DFT results

Within PBEsol, a CoCuSi4(11-20) slab (R-3m) (3.9 Å film) is found to have a density of states within about 0.2 eV of the Fermi level of 0.395 states/eV per atom.